Calculated properties

Calculations on monoclinic HfIn₃N₃Zr₅ in Cm, monoclinic with DFT-r2SCAN yield a mean distance between the indium site and the 13 closest atoms of 3.242 Å.
With DFT-HSE06, we obtain for monoclinic AgAu₃Li₄S₄ in C2/m, monoclinic (remark: doubtful: it includes the strain energy of another functional's geometry) an E_mix (ref. LiAgS and LiAuS, both Cmme) of -3.795 meV atom⁻¹.
With optB88-vdW, we obtain for rhombohedral BSe in R3̄m, rhombohedral a computed smallest direct gap of 2.979 eV.
Calculations on monoclinic Al₂CFe₂La₂ in C2/m, monoclinic (under biaxial strain of +0.8% in the (001) plane) with SevenNet-l3i5 (machine-learned potential) (remark: without LO-TO splitting) yield an ω_max(Γ) of 830 1/cm.